{"compound": "Cl₅CsMnTl₂", "space_group": "I4/mcm, no. 140", "method": "DFT-HSE06", "theoretical smallest valence-to-conduction band separation at the same k-point [eV]": 4.32, "theoretical energy gap including spin-orbit interaction [eV]": 4.09}